DFT (r2SCAN) gives a 2D sheet of molybdenum ditelluride (uniaxially strained by +4.8% along a shortest lattice vector) an electron affinity χ of 4.17 eV.
MS2 gives a 2D sheet of ScBiSe<sub>2</sub>Te (remark: doubtful) an electron affinity χ of 4.08 eV.